Computed values

1. CuIn2AsSe2 [I-4m2]: r2SCAN meta-GGA calculated band gap E_g 0.0 eV
2. Ta2CrB2 [P4/mbm], point defect C_{B}, 1 of 12 replaced: SevenNet-l3i5 (machine-learned potential) substitution energy 1.5 eV
3. ThZn4 [I4/mmm]: r2SCAN+SOC density of electronic states g(E) within roughly 0.4 eV on either side of the Fermi level 0.498 states/eV per atom
4. FeIr7 [I4/mmm], point defect Cu_{Fe}, 1 of 4 replaced: PET-OMat-S (machine-learned potential) substitution energy 0.6 eV
5. IrGaGe2 [Cmcm], (110) surface, 3.6 Å film: HSEsol calculated band gap E_g 0.0 eV
6. CuFeSb, (11-20)-oriented film, t ≈ 8 Å, outermost Cu atoms replaced with Au: HSE06 hybrid DFT magnetic moment per atom 1.0 μB per atom
7. NbPt12Al3 [P4/mmm], point defect Cd_{Al} (site 2 of 2), 1 of 6 replaced: r2SCAN+SOC density of electronic states g(E) within roughly 0.4 eV on either side of the Fermi level 0.484 states/eV per atom
8. Zr2Cu2GeSiSb2 [P-4m2], neutral Si vacancy, 32-atom cell: r2SCAN meta-GGA mean radial displacement of the defect's first coordination shell (positive outward) 0.025 Å, displacement d_max of the most displaced host atom 0.083 Å
9. PbCdSeTe [P1], point defect Sn_{Pb} (next to 3 Se), 1 of 9 replaced: HSE06 hybrid DFT calculated widest gap in the density of states around E_F 0.801 eV, calculated HOMO-LUMO gap 0.801 eV
10. Ba2PtSi [Amm2], point defect Sr_{Ba} (next to 6 Ba, 3 Pt and 4 Si), 1 of 16 replaced: r2SCAN+SOC (remark: doubtful: it includes the strain energy of another functional's geometry) substitution energy 0.0 eV
11. Ta3Nb2Au [P4/mmm], neutral Nb-on-Ta antisite (next to 4 Au, 4 Nb and 6 Ta), 24-atom cell: r2SCAN meta-GGA density of electronic states g(E) within roughly 0.4 eV on either side of the Fermi level 0.934 states/eV per atom
12. Ti3Nb2 [I4/mmm], point defect V_{Nb}[0], 25-atom cell, Nb-rich growth conditions: r2SCAN meta-GGA E_f 1.2 eV
13. LaAu2 [Imma], (110) surface plane, 7.8 Å thick film: HSE06 hybrid DFT (remark: doubtful: it includes the strain energy of another functional's geometry) surface formation energy 1.0 J/m2
14. YCuP [P-6m2]: DFT-LDA density of electronic states g(E) within roughly 0.2 eV on either side of the Fermi level 0.481 states/eV per atom, Fermi velocity averaged over the Fermi surface 4.504 10⁵ m/s
15. ordered Ga0.75Al0.25As0.375Sb0.625 [Pm], point defect Sb_{Al}[0] (next to 3 As and 1 Sb), 32-atom cell, μ_i = μ_i(pure element): GGA-PBEsol E_f 1.9 eV
16. stannite Cu2ZnSiTe4 [I-42m], As substituting for Si, 1 in 4: HSE06 hybrid DFT calculated widest gap in the density of states around E_F 0.244 eV, calculated HOMO-LUMO gap 0.000 eV; vs experiment: undoped Cu2ZnSiTe4 (tetragonal, I-42m): band gap 1.47 eV